Simulation summary

wurtzite GaN (P63mc), Cd on Ga's site next to Cd on Ga's site, in its lowest form at each charge
functional: HSE
remark: not checked against measurements
relaxation volume (charge -1, Fermi level at the valence band top): 16.9 Å³
relaxation volume (charge -1, Fermi level at the conduction band bottom): 10.8 Å³
slope of the formation energy with tensile biaxial strain in the (001) plane (charge -1, Fermi level at the valence band top): -337 meV/%
slope of the formation energy with tensile strain under uniaxial stress along [100] (charge -1, Fermi level at the valence band top, minimum over orientations): -122 meV/%
slope of the formation energy with tensile strain under uniaxial stress along [100] (charge -1, Fermi level at the valence band top, maximum over orientations): -111 meV/%

rutile GeO2 (P42/mnm), interstitial He, in the lowest form on its migration path
functional: HSE
remark: not checked against measurements
relaxation volume (charge 0): 3.9 Å³

alpha-Al2O3, substitutional Cl impurity at the O site complexed with a substitutional Cl impurity at the O site, energetically preferred configuration in each charge state
functional: r²SCAN
remark: not checked against measurements
relaxation volume (charge +2, Fermi level at the valence band top): 25.5 Å³
relaxation volume (charge +2, Fermi level at the conduction band bottom): 41.4 Å³
slope of the formation energy with tensile biaxial strain in the (001) plane (charge +2, Fermi level at the valence band top): -392 meV/%
slope of the formation energy with tensile strain under uniaxial stress along [100] (charge +2, Fermi level at the valence band top, minimum over orientations): -167 meV/%
slope of the formation energy with tensile strain under uniaxial stress along [100] (charge +2, Fermi level at the valence band top, maximum over orientations): -118 meV/%

4H-SiC (P63mc), Si-on-C antisite complexed with a substitutional Ti impurity at the Si site, energetically preferred configuration in each charge state
functional: r²SCAN
remark: not checked against measurements
relaxation volume (charge -1, Fermi level at the valence band top): 20.1 Å³
relaxation volume (charge -1, Fermi level at the conduction band bottom): 19.7 Å³
slope of the formation energy with tensile biaxial strain in the (001) plane (charge -1, Fermi level at the valence band top): -614 meV/%
slope of the formation energy with tensile strain under uniaxial stress along [100] (charge -1, Fermi level at the valence band top, minimum over orientations): -249 meV/%
slope of the formation energy with tensile strain under uniaxial stress along [100] (charge -1, Fermi level at the valence band top, maximum over orientations): -240 meV/%

polar orthorhombic HfO2 (Pca21), substitutional La impurity at the Hf site complexed with a missing O atom, energetically preferred configuration in each charge state
functional: r²SCAN
remark: not checked against measurements
relaxation volume (charge -1, Fermi level at the valence band top): 9.9 Å³
relaxation volume (charge -1, Fermi level at the conduction band bottom): 8.2 Å³
slope of the formation energy with tensile biaxial strain in the (001) plane (charge -1, Fermi level at the valence band top): -184 meV/%
slope of the formation energy with tensile strain under uniaxial stress along [100] (charge -1, Fermi level at the valence band top): -33 meV/%